Computed values

* ZnIn2GeN4 (I-42m): HSE06 complexity factor of the electrons in HSE06 0.9, electron mass in HSE06, in the lightest direction 0.14 mₑ, electron mass in HSE06, in the heaviest direction 0.15 mₑ, least vertical distance from the electrons' band to the next, near its edge, in HSE06 2.84 eV, assured complexity factor of the electrons in HSE06 0.9, assured density-of-states mass of the electrons in HSE06 0.14 mₑ
* Ca6Sn2O (Fm-3m): HSE06 complexity factor of the electrons in HSE06 2.9, electron mass in HSE06, in the lightest direction 0.19 mₑ, electron mass in HSE06, in the heaviest direction 0.19 mₑ, least vertical distance from the electrons' band to the next, near its edge, in HSE06 0.00 eV, assured complexity factor of the electrons in HSE06 2.9, assured density-of-states mass of the electrons in HSE06 0.39 mₑ
* SiTe (R3m): HSE06 complexity factor of the electrons in HSE06 6.9, electron mass in HSE06, in the lightest direction 0.11 mₑ, electron mass in HSE06, in the heaviest direction 0.20 mₑ, least vertical distance from the electrons' band to the next, near its edge, in HSE06 0.05 eV, assured complexity factor of the electrons in HSE06 3.6, assured density-of-states mass of the electrons in HSE06 0.42 mₑ
* SrGa2O4 (P21/c): HSE06 complexity factor of the electrons in HSE06 1, electron mass in HSE06, in the lightest direction 0.37 mₑ, electron mass in HSE06, in the heaviest direction 0.41 mₑ, least vertical distance from the electrons' band to the next, near its edge, in HSE06 1.7 eV, assured complexity factor of the electrons in HSE06 1, assured density-of-states mass of the electrons in HSE06 0.38 mₑ
* CdZnGe2P4 (I-4): HSE06 complexity factor of the electrons in HSE06 2.1, electron mass in HSE06, in the lightest direction 0.25 mₑ, electron mass in HSE06, in the heaviest direction 0.29 mₑ, least vertical distance from the electrons' band to the next, near its edge, in HSE06 0.22 eV, assured complexity factor of the electrons in HSE06 1.2, assured density-of-states mass of the electrons in HSE06 0.23 mₑ
* SrGeSe2 (Pmc21): HSE06 complexity factor of the electrons in HSE06 1.2, electron mass in HSE06, in the lightest direction 0.24 mₑ, electron mass in HSE06, in the heaviest direction 0.42 mₑ, least vertical distance from the electrons' band to the next, near its edge, in HSE06 0.42 eV, assured complexity factor of the electrons in HSE06 1.2, assured density-of-states mass of the electrons in HSE06 0.36 mₑ
* β-GaO(OH) (Pmn21): HSE06 complexity factor of the electrons in HSE06 1, electron mass in HSE06, in the lightest direction 0.30 mₑ, electron mass in HSE06, in the heaviest direction 0.35 mₑ, assured complexity factor of the electrons in HSE06 1, assured density-of-states mass of the electrons in HSE06 0.32 mₑ, least vertical distance from the electrons' band to the next, near its edge, in HSE06, up to 5 eV 4.49 eV
* Mg2TeSe (R3m): HSE06 complexity factor of the electrons in HSE06 1, electron mass in HSE06, in the lightest direction 0.21 mₑ, electron mass in HSE06, in the heaviest direction 0.22 mₑ, least vertical distance from the electrons' band to the next, near its edge, in HSE06 1.81 eV, assured complexity factor of the electrons in HSE06 1, assured density-of-states mass of the electrons in HSE06 0.21 mₑ
* HgGa4Sb4Te (R3m): HSE06 complexity factor of the electrons in HSE06 0.8, electron mass in HSE06, in the lightest direction 0.03 mₑ, electron mass in HSE06, in the heaviest direction 0.04 mₑ, least vertical distance from the electrons' band to the next, near its edge, in HSE06 0.20 eV, assured complexity factor of the electrons in HSE06 0.8, assured density-of-states mass of the electrons in HSE06 0.03 mₑ
* CdTeI (C2/m): HSE06 complexity factor of the electrons in HSE06 2.2, electron mass in HSE06, in the lightest direction 0.16 mₑ, electron mass in HSE06, in the heaviest direction 0.47 mₑ, least vertical distance from the electrons' band to the next, near its edge, in HSE06 1.03 eV, assured complexity factor of the electrons in HSE06 2.2, assured density-of-states mass of the electrons in HSE06 0.48 mₑ
* Mg2Ge2AsP3 (C2): HSE06 complexity factor of the electrons in HSE06 1.4, electron mass in HSE06, in the lightest direction 0.34 mₑ, electron mass in HSE06, in the heaviest direction 0.40 mₑ, least vertical distance from the electrons' band to the next, near its edge, in HSE06 0.15 eV, assured complexity factor of the electrons in HSE06 1, assured density-of-states mass of the electrons in HSE06 0.36 mₑ
* Ba2GeTe2Se2 (P21/m): HSE06 complexity factor of the electrons in HSE06 3.9, electron mass in HSE06, in the lightest direction 0.28 mₑ, electron mass in HSE06, in the heaviest direction 11.21 mₑ, least vertical distance from the electrons' band to the next, near its edge, in HSE06 0.31 eV, assured complexity factor of the electrons in HSE06 3.9, assured density-of-states mass of the electrons in HSE06 1.48 mₑ
* BaSnS3 (Pnma): HSE06 complexity factor of the electrons in HSE06 2.9, electron mass in HSE06, in the lightest direction 0.33 mₑ, electron mass in HSE06, in the heaviest direction 1.71 mₑ, least vertical distance from the electrons' band to the next, near its edge, in HSE06 0.00 eV, assured complexity factor of the electrons in HSE06 2.9, assured density-of-states mass of the electrons in HSE06 1.45 mₑ
* MgZn2S3 (Cmc21): HSE06 complexity factor of the electrons in HSE06 1, electron mass in HSE06, in the lightest direction 0.22 mₑ, electron mass in HSE06, in the heaviest direction 0.25 mₑ, least vertical distance from the electrons' band to the next, near its edge, in HSE06 0.92 eV, assured complexity factor of the electrons in HSE06 1, assured density-of-states mass of the electrons in HSE06 0.23 mₑ
* AlGeTe3 (P-31m): HSE06 complexity factor of the electrons in HSE06 1.2, electron mass in HSE06, in the lightest direction 0.43 mₑ, electron mass in HSE06, in the heaviest direction 0.45 mₑ, least vertical distance from the electrons' band to the next, near its edge, in HSE06 0.09 eV, assured complexity factor of the electrons in HSE06 1, assured density-of-states mass of the electrons in HSE06 0.42 mₑ
* MgZn4Se5 (I-4): HSE06 complexity factor of the electrons in HSE06 1, electron mass in HSE06, in the lightest direction 0.16 mₑ, electron mass in HSE06, in the heaviest direction 0.16 mₑ, least vertical distance from the electrons' band to the next, near its edge, in HSE06 2.89 eV, assured complexity factor of the electrons in HSE06 1, assured density-of-states mass of the electrons in HSE06 0.15 mₑ
* alpha-Ga4GeO8 (C2/m): HSE06 complexity factor of the electrons in HSE06 1, electron mass in HSE06, in the lightest direction 0.27 mₑ, electron mass in HSE06, in the heaviest direction 0.33 mₑ, least vertical distance from the electrons' band to the next, near its edge, in HSE06 2.79 eV, assured complexity factor of the electrons in HSE06 1, assured density-of-states mass of the electrons in HSE06 0.29 mₑ
* BaGe2 (Pnma): HSE06 complexity factor of the electrons in HSE06 2.4, electron mass in HSE06, in the lightest direction 0.31 mₑ, electron mass in HSE06, in the heaviest direction 0.74 mₑ, least vertical distance from the electrons' band to the next, near its edge, in HSE06 0.00 eV, assured complexity factor of the electrons in HSE06 2.4, assured density-of-states mass of the electrons in HSE06 0.78 mₑ
* InGa2N3 (Cm): HSE06 complexity factor of the electrons in HSE06 1, electron mass in HSE06, in the lightest direction 0.16 mₑ, electron mass in HSE06, in the heaviest direction 0.17 mₑ, least vertical distance from the electrons' band to the next, near its edge, in HSE06 2.48 eV, assured complexity factor of the electrons in HSE06 1, assured density-of-states mass of the electrons in HSE06 0.16 mₑ
* Be2Sn2AsP3 (C2): HSE06 complexity factor of the electrons in HSE06 3.5, electron mass in HSE06, in the lightest direction 0.25 mₑ, electron mass in HSE06, in the heaviest direction 2.40 mₑ, least vertical distance from the electrons' band to the next, near its edge, in HSE06 0.05 eV, assured complexity factor of the electrons in HSE06 3.5, assured density-of-states mass of the electrons in HSE06 0.81 mₑ